DFT results

* Cu2HfSe3 [C2/m], (110) surface, 11.2 Å film: r²SCAN calculated energy band gap 1.02 eV
* VCuAl [I4mm], neutral antisite vanadium on the Al sublattice, simulation box of 27 atoms: r²SCAN density of states N(E) averaged over approximately E_F ± 0.4 eV 0.597 states/eV per atom